Calculated properties

O5V2 (space group C2/m) was studied in r2SCAN meta-GGA, where its calculated density equals 3.30 g/cc, its energy relative to the most stable decomposition products equals 48 meV per atom and its cohesive energy E_c equals 5.77 eV per atom. When O5V2 (Pmmn) is measured, the density is 3.357 g/cm³. When O5V2 (orthorhombic, Pmmn) is measured, the cohesive energy is 3802 kJ/mol (atomization energy at 0 K).
HfAl4GeSb (space group Pmm2) was studied in r2SCAN meta-GGA, where its calculated density equals 5.37 g/cc, its energy relative to the most stable decomposition products equals 147 meV per atom, its cohesive energy E_c equals 4.06 eV per atom and its DOS at E_F equals 0.25 per eV per atom.
Within r2SCAN meta-GGA, Sr5As2O2 (space group Pbam) is found to have a calculated density of 4.49 g/cc and a cohesive energy E_c of 4.34 eV per atom.
Within PBEsol+DMFT at 600 K, paramagnetic, N2ScTi2 (space group Immm) is found to have a DMFT mass enhancement of 1.14, a DMFT-calculated electronic heat capacity coefficient per f.u. of 6.9 mJ/(mol K²), an instantaneous local moment (DFT+DMFT) of 1.49 μB, a long-time local moment from DMFT of 0.10 μB and a computed paramagnetic-phase band gap from dynamical mean-field theory of 0.0 eV.
Within r2SCAN meta-GGA, the (10-11) surface of Y2BiSe (space group P63/mmc) is found to have a surface energy of 0.8 J/m².
Within r2SCAN meta-GGA, ordered Cd0.2Zn0.8O (space group Cmc21) is found to have a ΔE_f of -1.5 eV per atom.
Within r2SCAN meta-GGA, OSrTi (space group Pmma) is found to have a cell volume per atom of 17 A^3/atom.
Within r²SCAN+rVV10, F2Pb (space group Fm-3m) is found to have a magnetization M of 0.0 μB per atom.
Cr2MnScTe6 (space group P-31m) was studied in r²SCANh, where its computed bandgap equals 0.0 eV.
Within r²SCAN+U, Fe3MoO6 (space group R3) is found to have a highest magnetic moment on any atom of 3.91 μB, a saturation magnetisation μ_0M_s of 0.22 T and an energy change from FM to the most stable non-FM ordering of -258 meV per magnetic atom.
CaCu2O2 (space group I41/amd) was studied in r2SCAN meta-GGA, where its ΔE_f equals -1.5 eV per atom.
Within r2SCAN meta-GGA, Cu6Sn (space group P312) is found to have a cell volume per atom of 14 A^3/atom.
L12 CoPt3 was studied in r2SCAN meta-GGA, where its highest magnetic moment on any atom equals 2.30 μB, its saturation magnetisation μ_0M_s equals 0.62 T, its magnitude of the spin polarisation of the Fermi-level density of states equals 8 % and its energy change from FM to the most stable non-FM ordering equals 50 meV per magnetic atom. In the lab, it shows an ordered moment of 1.64 μB (Cu3Au type, for Co, atomically ordered) and a saturation magnetisation of 0.377 T.
BaLaFe4As4 (space group P4/mmm) was studied in r2SCAN meta-GGA, where its highest magnetic moment on any atom equals 2.82 μB, its saturation magnetisation μ_0M_s equals 0.00 T, its magnitude of the spin polarisation of the Fermi-level density of states equals 0.00 % and its energy change from FM to the most stable non-FM ordering equals -137 meV per magnetic atom.
Within r2SCAN meta-GGA, Ag2CaS4W (space group P1) is found to have a calculated density of 5.22 g/cc, an energy relative to the most stable decomposition products of 65 meV per atom and a cohesive energy E_c of 4.39 eV per atom.
Within r²SCAN+rVV10, SeSi (space group P21/c) is found to have a magnetization M of 0.0 μB per atom.